HSE06 hybrid DFT gives LuMoN3 [Ama2] a theoretical bandgap energy of 1.96 eV.